Computed values

Formula  Symmetry  Functional  Hole mass mh at 2° off the b-axis [m₀]
C15H14O2  P-1  r²SCAN+rVV10  5.4